First-principles data

Within DFT-PBEsol, 2H-CuGaO2 [P6_3/mmc] (remark: doubtful) is found to have an orientationally averaged effective hole mass (harmonic average) of 3.416 m0.